Relaxed structures from a DFT study of these cases:
- N on C's site with added H near the interface of nitrided SiO2 on the polar faces of 4H-SiC
- N on C's site near the interface of nitrided SiO2 on the polar faces of 4H-SiC

They can include metastable forms and reference structures, such as a clean host or a free molecule. Learned potentials proposed many of the starting structures, and made any amorphous part.

A periodic cell (C82H4N14O62Si122), relaxed in HSE06:
284
Lattice="11.0972 0 0 -0.4268 11.089 0 -0.4669 -0.38 26.8402" pbc="T T T"
C 7.99 0.698 0.561
C 2.032 2.059 0.73
C 3.287 7.29 0.706
C 0.204 7.942 0.694
C 10.131 2.937 0.819
C 6.337 6.515 0.763
N 5.009 1.375 0.948
C 1.216 5.056 0.881
N 8.375 8.785 0.913
N 5.406 9.564 0.891
N 10.546 10.967 0.921
N 7.096 3.604 0.995
N 4.196 4.281 0.995
N 9.247 5.82 1.028
N 2.451 10.247 0.964
Si 9.731 1.132 1.327
Si 5.027 7.852 1.303
Si 10.047 9.285 1.317
Si 7.104 10.005 1.276
Si 1.579 0.322 1.377
Si 6.684 1.899 1.371
Si 3.763 2.587 1.383
Si 0.767 3.33 1.442
Si 2.947 5.514 1.441
Si 8.046 7.073 1.421
Si 1.99 8.548 1.35
Si 4.141 10.756 1.384
Si 8.776 4.132 1.453
Si 5.844 4.775 1.455
Si -0.161 6.245 1.481
C 9.684 1.131 3.227
C 4.993 7.771 3.213
C 1.99 8.496 3.247
C 10.127 9.237 3.229
C 7.127 10.028 3.2
C 1.579 0.378 3.266
C 6.713 1.852 3.26
C 3.715 2.589 3.276
C 0.747 3.331 3.307
C 8.831 4.083 3.317
C 5.857 4.826 3.317
C 2.884 5.562 3.306
C -0.12 6.284 3.327
C 7.977 7.054 3.292
C 4.141 10.732 3.266
Si 6.274 0.137 3.896
Si 3.289 0.868 3.901
Si 0.298 1.604 3.893
Si 8.409 2.348 3.907
Si 5.43 3.087 3.911
Si 2.455 3.828 3.922
Si 10.547 4.559 3.933
Si 7.557 5.325 3.935
Si 4.584 6.061 3.917
Si 1.589 6.782 3.916
Si 9.689 7.532 3.913
Si 6.699 8.296 3.873
Si 3.711 9.004 3.875
Si 0.722 9.74 3.89
Si 8.835 10.486 3.857
C 6.266 0.133 5.795
C 3.289 0.874 5.798
C 0.3 1.608 5.787
C 8.417 2.341 5.798
C 5.437 3.089 5.797
C 2.45 3.833 5.803
C 10.548 4.567 5.809
C 7.559 5.319 5.812
C 4.581 6.06 5.801
C 1.585 6.785 5.797
C 9.688 7.53 5.792
C 6.695 8.279 5.777
C 3.713 9.001 5.774
C 0.728 9.747 5.802
C 8.829 10.479 5.756
Si 1.585 0.392 6.368
Si 9.694 1.097 6.414
Si 6.71 1.852 6.427
Si 3.734 2.603 6.41
Si 0.736 3.34 6.407
Si 8.834 4.077 6.414
Si 5.854 4.821 6.427
Si 2.877 5.563 6.418
Si -0.129 6.303 6.419
Si 7.979 7.046 6.423
Si 4.996 7.782 6.423
Si 2.017 8.501 6.417
Si 10.1 9.252 6.405
Si 7.122 9.997 6.414
Si 4.13 10.721 6.434
N 1.604 0.458 8.204
C 9.744 1.068 8.289
C 6.713 1.849 8.313
C 3.737 2.594 8.287
C 0.739 3.329 8.287
C 8.831 4.078 8.283
C 5.848 4.814 8.312
C 2.881 5.553 8.294
C -0.132 6.31 8.29
C 7.978 7.035 8.313
C 4.996 7.774 8.312
C 2.025 8.476 8.283
C 10.081 9.241 8.269
C 7.104 9.995 8.305
C 4.069 10.722 8.326
Si 8.011 0.618 8.937
Si 4.993 1.345 8.942
Si 2.044 2.107 8.87
Si 10.095 2.816 8.866
Si 7.133 3.584 8.937
Si 4.146 4.324 8.948
Si 1.163 5.102 8.888
Si 9.274 5.801 8.931
Si 6.273 6.543 8.944
Si 3.295 7.271 8.947
Si 0.298 8.054 8.947
Si 8.393 8.769 8.931
Si 5.387 9.502 8.949
Si 2.301 10.194 9.002
Si -0.455 10.891 8.98
H 0.759 9.877 9.52
C 2.04 2.052 10.721
C 10.081 2.84 10.713
C 1.165 5.107 10.746
C 7.988 0.636 10.833
C 4.996 1.367 10.835
C 7.139 3.599 10.829
C 9.272 5.804 10.831
C 6.274 6.545 10.838
C 8.413 8.782 10.826
C 5.413 9.485 10.849
C -0.12 -0.07 10.87
C 4.146 4.326 10.853
C 3.28 7.27 10.856
C 0.279 8.017 10.86
C 2.445 10.244 10.899
Si 0.728 3.333 11.133
Si 9.7 1.158 11.448
Si 6.702 1.876 11.439
Si 8.865 4.069 11.434
Si 7.991 7.051 11.43
Si 1.589 0.394 11.529
Si 3.706 2.596 11.453
Si 5.865 4.822 11.476
Si 2.844 5.542 11.486
Si -0.121 6.279 11.484
Si 4.985 7.752 11.49
Si 1.986 8.497 11.489
Si 10.117 9.286 11.476
Si 7.12 10.001 11.451
Si 4.153 10.731 11.475
C 0.74 3.323 12.857
C 9.724 1.181 13.344
C 6.685 1.888 13.309
C 8 7.063 13.294
C 7.11 10.013 13.338
C 3.686 2.612 13.362
C 8.905 4.054 13.351
C 5.906 4.834 13.389
C 2.825 5.503 13.422
C -0.127 6.253 13.437
C 4.969 7.723 13.411
C 1.969 8.485 13.373
C 10.111 9.317 13.385
C 4.143 10.716 13.363
C 1.593 0.423 13.503
Si 6.259 0.166 13.948
Si 0.357 1.845 13.894
Si 8.405 2.365 13.928
Si 2.212 3.737 13.875
Si -0.37 4.384 13.883
Si 7.667 5.336 13.916
Si 3.686 8.984 13.929
Si 8.802 10.56 13.945
Si 3.338 0.892 14.008
Si 5.421 3.131 13.984
Si 4.552 5.963 14.05
Si 9.678 7.585 13.952
Si 6.7 8.267 13.963
Si 1.566 6.732 14.08
Si 0.718 9.743 14.068
C 0.736 3.307 15.172
H 6.714 8.26 15.443
O 7.961 5.46 15.529
O 3.642 0.979 15.63
O 8.386 2.203 15.567
O 3.486 8.937 15.551
O 8.548 10.748 15.578
N 6.303 0.422 15.689
N 5.371 3.111 15.745
O 4.548 5.677 15.69
N 9.509 7.78 15.665
N 0.738 9.427 15.811
N 1.63 6.795 15.859
Si 7.923 0.766 16.19
Si 5.059 1.475 16.288
H 0.718 3.284 16.259
Si 2.13 8.437 16.284
Si 8.992 6.325 16.424
Si 5.013 4.5 16.729
O 10.361 5.448 16.695
Si -0.616 8.778 16.693
Si 0.61 6.26 17.175
O 6.125 5.181 17.704
O 8.226 6.772 17.744
O 0.029 7.685 17.718
O 7.918 0.876 17.769
O 3.928 3.936 17.838
O 2.581 8.434 17.812
O 9.788 9.701 17.824
O 4.909 1.526 17.904
Si 6.882 6.349 18.519
O 1.154 5.661 18.605
O 5.967 7.674 18.697
O 0.279 0.666 18.831
Si 3.999 2.59 18.751
O 2.517 1.988 18.954
Si 10.017 10.479 19.216
Si 7.623 0.378 19.265
Si 2.463 8.859 19.348
O 6.029 10.338 19.307
O 2.067 10.424 19.374
Si 1.722 0.746 19.566
Si 5.534 8.84 19.733
O 8.999 -0.259 19.773
O 7.446 5.806 19.924
Si 0.681 6.38 20.022
O 3.944 8.778 19.974
O 7.414 1.718 20.138
O 10.143 6.207 20.122
O 1.428 7.84 20.081
O 4.615 2.788 20.223
O -0.375 9.832 20.564
Si 8.806 5.507 20.746
O 8.924 3.879 20.849
O 6.212 8.468 21.143
O 1.423 0.88 21.165
Si 7.915 2.7 21.332
O 1.19 5.673 21.394
Si 5.126 2.61 21.741
Si 0.211 10.697 21.828
O 6.545 3.381 21.885
O 5.442 1.075 22.173
O 8.567 6.104 22.219
O 7.62 10.414 22.163
O 8.637 1.835 22.499
Si 6.617 9.207 22.501
O 10.53 0.072 22.773
O 3.993 3.119 22.757
O 1.262 9.934 22.8
Si 8.973 0.333 23.004
Si 1.293 5.78 22.998
O 5.338 9.818 23.267
O 7.346 8.147 23.429
Si 5.293 0.239 23.549
O 1.841 4.368 23.525
Si 7.733 6.596 23.489
O 2.337 6.917 23.461
O 6.399 5.702 23.685
O -0.092 6.11 23.753
O 3.734 0.215 23.885
Si 3.187 3.664 24.034
Si 2.037 10.366 24.161
O 8.622 0.017 24.57
O 4.581 7.319 24.688
O 6.147 0.868 24.794
O 4.194 4.686 24.778
Si 5.29 5.867 24.836
O 8.642 6.532 24.803
Si 2.987 7.527 24.798
O 2.556 9.057 24.927
O 1.516 0.144 25.133
O 2.646 2.546 25.071
Si 10.126 6.047 25.108
O -0.046 2.17 25.232
O 8.28 2.362 25.369
Si 7.608 0.864 25.524
O 9.978 4.471 25.488
Si 1.431 1.661 25.692
Si 9.739 2.912 25.843
O 2.54 6.722 26.142
O -0.3 7.139 26.141
O 6.103 5.874 26.224
H 0.788 4.68 26.632

A periodic cell (C82H4N14O62Si122), relaxed in r2SCAN:
284
Lattice="11.0972 0 0 -0.4268 11.089 0 -0.4669 -0.38 26.8402" pbc="T T T"
C 8.001 0.708 0.542
C 2.041 2.065 0.708
C 6.357 6.522 0.748
C 3.302 7.294 0.69
C 0.224 7.953 0.684
C 10.144 2.945 0.793
N 5.021 1.384 0.914
C 1.231 5.063 0.861
N 8.394 8.792 0.884
N 5.424 9.571 0.857
N 2.467 10.255 0.935
N 10.56 10.976 0.895
N 7.111 3.616 0.964
N 4.21 4.294 0.964
N 9.268 5.83 1
Si 9.745 1.141 1.306
Si 6.697 1.91 1.344
Si 5.044 7.858 1.274
Si 2.01 8.557 1.328
Si 10.063 9.294 1.294
Si 7.122 10.012 1.251
Si 4.158 10.763 1.349
Si 1.594 0.33 1.351
Si 3.775 2.598 1.35
Si 0.778 3.337 1.422
Si 8.792 4.142 1.427
Si 5.859 4.785 1.43
Si 2.96 5.521 1.422
Si 8.066 7.081 1.398
Si -0.142 6.254 1.463
C 1.601 0.386 3.242
C 9.702 1.139 3.213
C 6.727 1.864 3.232
C 3.733 2.603 3.246
C 5.01 7.778 3.191
C 2.009 8.504 3.228
C 10.145 9.244 3.211
C 7.148 10.033 3.179
C 4.165 10.737 3.235
C 0.762 3.338 3.291
C 8.847 4.095 3.293
C 5.873 4.837 3.295
C 2.898 5.571 3.29
C -0.103 6.291 3.314
C 7.997 7.062 3.27
Si 8.854 10.491 3.847
Si 6.298 0.148 3.868
Si 3.319 0.88 3.864
Si 0.32 1.608 3.877
Si 8.421 2.361 3.885
Si 5.448 3.098 3.891
Si 2.47 3.836 3.906
Si 10.561 4.566 3.921
Si 7.574 5.336 3.92
Si 4.6 6.069 3.901
Si 1.605 6.792 3.905
Si 9.704 7.541 3.903
Si 6.716 8.3 3.855
Si 3.73 9.012 3.856
Si 0.741 9.747 3.867
C 6.298 0.147 5.765
C 3.338 0.89 5.758
C 0.334 1.603 5.784
C 8.427 2.358 5.772
C 5.457 3.103 5.779
C 2.463 3.841 5.791
C 10.563 4.571 5.801
C 7.574 5.331 5.801
C 4.593 6.068 5.789
C 1.598 6.8 5.797
C 9.702 7.539 5.785
C 6.708 8.281 5.759
C 3.728 9.011 5.767
C 0.753 9.759 5.781
C 8.852 10.483 5.753
Si 1.648 0.392 6.304
Si 9.702 1.118 6.386
Si 6.726 1.862 6.422
Si 3.758 2.62 6.394
Si 0.75 3.341 6.401
Si 8.845 4.086 6.41
Si 5.87 4.831 6.419
Si 2.888 5.572 6.41
Si -0.119 6.31 6.413
Si 7.99 7.057 6.429
Si 5.011 7.787 6.414
Si 2.025 8.52 6.414
Si 10.132 9.258 6.407
Si 7.132 9.997 6.399
Si 4.176 10.733 6.396
N 1.856 0.446 8.156
C 9.648 1.166 8.228
C 6.705 1.859 8.31
C 3.755 2.622 8.277
C 0.75 3.314 8.284
C 8.832 4.097 8.283
C 5.853 4.823 8.309
C 2.876 5.571 8.291
C -0.127 6.3 8.29
C 7.971 7.049 8.319
C 4.988 7.772 8.308
C 2.006 8.539 8.316
C 10.121 9.187 8.264
C 7.084 9.981 8.268
C 4.157 10.738 8.297
H 0.894 0.198 8.488
Si 5.017 1.378 8.934
Si 2.086 2.142 8.878
Si 10.087 2.836 8.864
Si 7.133 3.584 8.935
Si 4.157 4.344 8.944
Si 1.166 5.092 8.893
Si 9.256 5.816 8.935
Si 6.276 6.547 8.944
Si 0.288 8.022 8.948
Si 5.423 9.488 8.933
Si 2.505 10.219 8.947
Si 8.006 0.583 8.955
Si 3.29 7.286 8.956
Si 8.402 8.818 8.961
Si 9.868 10.79 9.185
C 2.025 2.052 10.719
C 10.069 2.824 10.72
C 4.978 1.369 10.832
C 7.126 3.597 10.836
C 1.154 5.099 10.754
C 9.26 5.797 10.843
C 6.259 6.54 10.845
C 5.398 9.484 10.842
C 2.404 10.239 10.837
C -0.156 -0.11 10.918
C 7.954 0.642 10.86
C 4.134 4.325 10.855
C 3.266 7.271 10.863
C 0.263 8.02 10.864
C 8.39 8.756 10.863
Si 0.711 3.326 11.149
Si 8.852 4.06 11.443
Si 1.564 0.388 11.496
Si 9.668 1.148 11.491
Si 6.68 1.879 11.459
Si 3.693 2.595 11.46
Si 5.854 4.82 11.485
Si 2.833 5.538 11.492
Si -0.135 6.274 11.492
Si 7.971 7.035 11.457
Si 4.975 7.752 11.495
Si 1.966 8.494 11.484
Si 10.084 9.257 11.531
Si 7.106 9.998 11.469
Si 4.132 10.731 11.46
C 0.726 3.316 12.876
C 6.663 1.888 13.331
C 7.982 7.047 13.327
C 9.706 1.176 13.38
C 3.671 2.607 13.37
C 8.889 4.046 13.369
C 5.89 4.829 13.404
C 2.814 5.502 13.432
C 4.954 7.722 13.42
C 1.954 8.489 13.372
C 10.095 9.299 13.428
C 7.093 10.006 13.361
C 4.12 10.712 13.352
C 1.579 0.412 13.496
C -0.138 6.248 13.451
Si 0.347 1.835 13.913
Si 2.202 3.734 13.892
Si -0.383 4.377 13.903
Si 7.649 5.324 13.945
Si 3.671 8.983 13.932
Si 6.238 0.16 13.959
Si 3.317 0.885 14.01
Si 8.384 2.363 13.957
Si 5.403 3.128 14
Si 9.66 7.569 13.983
Si 6.683 8.259 13.989
Si 8.784 10.549 13.974
Si 4.54 5.963 14.063
Si 1.556 6.732 14.088
Si 0.705 9.74 14.086
C 0.732 3.3 15.199
H 6.687 8.249 15.47
O 3.619 0.969 15.637
O 8.358 2.197 15.597
O 7.945 5.435 15.563
O 3.475 8.948 15.557
O 8.529 10.736 15.609
N 6.277 0.407 15.706
O 4.539 5.687 15.707
N 9.495 7.762 15.695
N 5.349 3.107 15.762
N 0.727 9.427 15.836
N 1.627 6.798 15.869
Si 7.897 0.753 16.216
Si 5.035 1.466 16.304
H 0.718 3.28 16.288
Si 2.128 8.44 16.306
Si 8.982 6.304 16.454
Si 4.995 4.5 16.744
O 10.359 5.436 16.719
Si -0.629 8.768 16.716
Si 0.612 6.253 17.188
O 6.111 5.17 17.727
O 0.032 7.681 17.74
O 7.893 0.863 17.794
O 3.9 3.938 17.845
O 8.223 6.755 17.779
O 2.594 8.427 17.832
O 9.749 9.681 17.844
O 4.887 1.518 17.921
Si 6.869 6.339 18.542
O 1.167 5.654 18.613
O 5.957 7.671 18.708
O 0.282 0.642 18.83
Si 3.987 2.596 18.765
O 2.505 1.997 18.987
Si 10.007 10.466 19.229
Si 7.615 0.381 19.3
Si 2.468 8.854 19.37
O 6.024 10.335 19.354
O 2.08 10.424 19.389
Si 1.719 0.739 19.58
O 9.004 -0.238 19.805
Si 5.533 8.829 19.762
O 7.428 5.797 19.952
Si 0.683 6.373 20.028
O 3.944 8.767 20.012
O 10.142 6.21 20.116
O 1.429 7.836 20.1
O 7.407 1.734 20.156
O 4.631 2.813 20.223
O -0.379 9.801 20.566
Si 8.806 5.518 20.759
O 8.931 3.891 20.88
O 1.406 0.863 21.18
O 6.223 8.433 21.163
Si 7.921 2.708 21.356
O 1.195 5.648 21.391
Si 5.131 2.617 21.744
Si 0.207 10.665 21.834
O 6.55 3.384 21.919
O 5.438 1.072 22.154
O 8.582 6.15 22.221
O 7.589 10.423 22.163
O 8.658 1.831 22.506
Si 6.604 9.202 22.517
O 3.983 3.121 22.749
O 10.524 0.027 22.783
O 1.268 9.901 22.796
Si 8.97 0.32 23.005
Si 1.298 5.784 22.994
O 5.308 9.809 23.262
O 2.355 6.923 23.437
Si 5.282 0.241 23.535
Si 7.737 6.613 23.496
O 7.343 8.167 23.469
O 1.834 4.377 23.553
O 6.405 5.706 23.659
O -0.092 6.135 23.729
O 3.721 0.231 23.869
Si 3.189 3.665 24.036
Si 2.041 10.357 24.154
O 8.623 0.005 24.572
O 4.598 7.319 24.687
O 6.145 0.875 24.776
O 4.208 4.682 24.775
Si 5.305 5.863 24.823
O 8.643 6.53 24.812
Si 3 7.525 24.783
O 2.582 9.06 24.927
O 1.51 0.13 25.122
O 2.657 2.534 25.064
Si 10.136 6.053 25.092
O -0.045 2.158 25.2
O 8.281 2.368 25.343
Si 7.607 0.868 25.511
O 9.998 4.469 25.455
Si 1.432 1.653 25.673
Si 9.745 2.912 25.814
O 2.537 6.704 26.114
O -0.276 7.149 26.114
O 6.143 5.867 26.198
H 0.808 4.686 26.611

A periodic cell (C82H4N14O62Si122), relaxed in r2SCAN:
284
Lattice="11.0972 0 0 -0.4268 11.089 0 -0.4669 -0.38 26.8402" pbc="T T T"
C 7.983 0.69 0.544
C 2.023 2.046 0.713
C 3.283 7.275 0.69
C 0.205 7.935 0.68
C 10.127 2.927 0.796
C 6.336 6.502 0.75
N 5.002 1.363 0.924
C 1.211 5.043 0.861
N 8.368 8.773 0.883
N 5.401 9.555 0.866
N 2.447 10.236 0.938
N 10.539 10.957 0.894
N 7.091 3.593 0.966
N 4.189 4.268 0.971
N 9.244 5.81 1.001
Si 9.726 1.123 1.307
Si 5.024 7.84 1.278
Si 1.991 8.536 1.326
Si 10.04 9.274 1.289
Si 7.099 9.995 1.252
Si 1.573 0.31 1.353
Si 6.678 1.889 1.35
Si 3.754 2.574 1.363
Si 0.76 3.318 1.427
Si 8.772 4.122 1.429
Si 5.839 4.763 1.43
Si 2.941 5.5 1.423
Si 8.043 7.062 1.401
Si 4.135 10.745 1.36
Si -0.164 6.236 1.459
C 1.573 0.359 3.245
C 9.682 1.12 3.216
C 6.709 1.843 3.24
C 4.99 7.76 3.194
C 1.99 8.48 3.222
C 10.117 9.222 3.203
C 7.124 10.017 3.184
C 3.71 2.575 3.262
C 0.742 3.318 3.295
C 8.827 4.075 3.295
C 5.854 4.816 3.293
C 2.88 5.549 3.29
C -0.124 6.273 3.307
C 7.974 7.043 3.275
C 4.137 10.72 3.251
Si 8.832 10.473 3.842
Si 6.272 0.129 3.878
Si 3.279 0.853 3.888
Si 0.299 1.587 3.882
Si 8.405 2.341 3.89
Si 5.428 3.08 3.896
Si 2.452 3.816 3.916
Si 10.541 4.55 3.92
Si 7.552 5.315 3.922
Si 4.583 6.049 3.901
Si 1.585 6.769 3.9
Si 9.684 7.52 3.9
Si 6.696 8.284 3.858
Si 3.707 8.99 3.86
Si 0.714 9.713 3.855
C 6.268 0.13 5.782
C 3.27 0.85 5.799
C 0.307 1.579 5.791
C 8.414 2.339 5.785
C 5.437 3.084 5.776
C 2.449 3.823 5.798
C 10.544 4.558 5.793
C 7.554 5.311 5.802
C 4.584 6.054 5.783
C 1.579 6.774 5.784
C 9.682 7.517 5.786
C 6.692 8.273 5.768
C 3.706 8.99 5.77
C 0.715 9.7 5.757
C 8.831 10.468 5.752
Si 1.567 0.317 6.324
Si 9.686 1.099 6.391
Si 6.704 1.854 6.418
Si 3.736 2.588 6.401
Si 0.731 3.329 6.403
Si 8.833 4.076 6.411
Si 5.848 4.816 6.433
Si 2.879 5.566 6.408
Si -0.128 6.289 6.42
Si 7.974 7.035 6.418
Si 4.993 7.77 6.416
Si 2.006 8.483 6.41
Si 10.1 9.232 6.399
Si 7.121 9.989 6.403
Si 4.137 10.715 6.409
N 1.514 0.106 8.192
C 3.833 2.609 8.236
C 0.677 3.383 8.248
C 9.716 1.094 8.274
C 6.72 1.858 8.31
C 8.822 4.086 8.284
C 5.845 4.835 8.318
C 2.891 5.615 8.259
C -0.128 6.313 8.295
C 7.981 7.043 8.312
C 5 7.785 8.31
C 1.996 8.499 8.312
C 10.101 9.24 8.296
C 7.12 9.999 8.3
C 4.112 10.727 8.309
H 1.74 1.071 8.514
Si 7.992 0.629 8.937
Si 5.003 1.37 8.935
Si 10.098 2.846 8.865
Si 7.121 3.606 8.939
Si 1.209 5.086 8.911
Si 9.277 5.805 8.934
Si 6.273 6.544 8.946
Si 3.297 7.283 8.945
Si 8.395 8.76 8.939
Si 5.415 9.495 8.949
Si 10.492 10.928 8.935
Si 4.097 4.341 8.97
Si 0.282 8.005 8.951
Si 2.452 10.164 8.956
Si 2.225 2.8 9.12
C 10.094 2.849 10.72
C -0.098 -0.086 10.816
C 7.993 0.643 10.834
C 4.989 1.381 10.837
C 2.054 2.098 10.806
C 7.14 3.608 10.839
C 1.156 5.138 10.778
C 9.27 5.812 10.842
C 6.277 6.559 10.847
C 8.415 8.789 10.835
C 5.413 9.496 10.848
C 2.418 10.24 10.843
C 4.165 4.35 10.886
C 3.28 7.284 10.861
C 0.276 8.032 10.862
Si 0.726 3.373 11.195
Si 9.714 1.161 11.435
Si 6.7 1.886 11.446
Si 8.866 4.076 11.446
Si 7.989 7.057 11.446
Si 1.596 0.409 11.495
Si 3.721 2.63 11.512
Si 5.874 4.838 11.499
Si 2.847 5.551 11.504
Si -0.129 6.295 11.508
Si 4.985 7.76 11.498
Si 1.981 8.499 11.489
Si 10.119 9.288 11.478
Si 7.12 10.009 11.459
Si 4.142 10.743 11.46
C 0.725 3.349 12.914
C 9.729 1.18 13.336
C 6.685 1.895 13.318
C 7.999 7.072 13.313
C 7.109 10.02 13.347
C 3.698 2.628 13.412
C 8.901 4.063 13.372
C 5.913 4.847 13.418
C 2.826 5.519 13.448
C 4.967 7.735 13.424
C 1.967 8.502 13.374
C 10.113 9.328 13.388
C 4.133 10.725 13.353
C 1.593 0.429 13.495
C -0.133 6.271 13.469
Si 0.358 1.85 13.919
Si 8.408 2.369 13.932
Si 2.213 3.753 13.921
Si -0.381 4.4 13.937
Si 7.665 5.345 13.943
Si 3.684 8.996 13.934
Si 8.803 10.565 13.95
Si 6.254 0.171 13.952
Si 3.336 0.9 14.022
Si 5.433 3.142 14.014
Si 9.675 7.6 13.971
Si 6.698 8.275 13.98
Si 4.554 5.975 14.073
Si 1.567 6.749 14.096
Si 0.718 9.76 14.076
C 0.733 3.308 15.23
H 6.708 8.273 15.462
O 3.64 0.97 15.649
O 8.393 2.196 15.573
O 7.96 5.472 15.558
O 3.487 8.965 15.559
O 8.557 10.747 15.587
N 6.301 0.415 15.699
O 4.554 5.689 15.716
N 9.502 7.803 15.683
N 5.389 3.11 15.776
N 0.736 9.451 15.826
N 1.638 6.822 15.876
Si 7.924 0.76 16.202
Si 5.06 1.47 16.31
H 0.722 3.276 16.319
Si 2.135 8.465 16.305
Si 8.992 6.346 16.447
Si 5.02 4.505 16.75
O 10.364 5.471 16.714
Si -0.622 8.801 16.709
Si 0.617 6.283 17.189
O 6.136 5.18 17.726
O 0.033 7.711 17.737
O 7.917 0.872 17.782
O 3.925 3.941 17.849
O 8.233 6.792 17.773
O 2.594 8.459 17.834
O 9.757 9.715 17.836
O 4.906 1.519 17.927
Si 6.883 6.358 18.536
O 1.169 5.677 18.611
O 5.96 7.682 18.699
O 0.293 0.663 18.836
Si 4.005 2.599 18.77
O 2.521 2.007 18.995
Si 10.015 10.488 19.227
Si 7.625 0.395 19.289
O 6.037 10.345 19.341
Si 2.474 8.871 19.376
O 2.088 10.44 19.407
Si 1.727 0.756 19.592
O 9.012 -0.218 19.806
Si 5.542 8.841 19.753
O 7.441 5.813 19.945
Si 0.689 6.387 20.031
O 3.953 8.781 20.009
O 7.41 1.746 20.145
O 10.148 6.223 20.122
O 1.437 7.848 20.105
O 4.643 2.818 20.229
O -0.375 9.814 20.561
Si 8.812 5.526 20.758
O 8.934 3.898 20.877
O 1.405 0.876 21.191
O 6.233 8.44 21.152
Si 7.926 2.712 21.352
O 1.199 5.652 21.388
Si 5.138 2.615 21.751
Si 0.208 10.671 21.835
O 6.557 3.382 21.927
O 5.442 1.068 22.154
O 8.577 6.148 22.222
O 7.589 10.425 22.161
O 8.664 1.831 22.5
Si 6.604 9.202 22.511
O 10.523 0.023 22.787
O 3.988 3.11 22.758
O 1.266 9.898 22.792
Si 8.969 0.32 23.004
Si 1.295 5.775 22.992
O 5.305 9.803 23.253
O 2.346 6.917 23.44
Si 5.278 0.233 23.532
O 1.833 4.366 23.543
Si 7.728 6.61 23.494
O 7.338 8.164 23.465
O 6.394 5.705 23.658
O -0.099 6.116 23.726
O 3.716 0.223 23.864
Si 3.184 3.655 24.039
Si 2.036 10.351 24.152
O 8.616 0.002 24.571
O 4.588 7.313 24.693
O 6.134 0.863 24.777
O 4.198 4.675 24.78
Si 5.296 5.857 24.824
O 8.634 6.522 24.811
Si 2.991 7.518 24.786
O 2.574 9.053 24.928
O 1.504 0.122 25.12
O 2.645 2.528 25.068
Si 10.125 6.038 25.088
O -0.057 2.146 25.204
O 8.265 2.358 25.346
Si 7.595 0.857 25.512
O 9.981 4.456 25.455
Si 1.421 1.643 25.677
Si 9.731 2.899 25.817
O 2.524 6.691 26.113
O -0.287 7.133 26.111
O 6.132 5.856 26.2
H 0.79 4.664 26.611
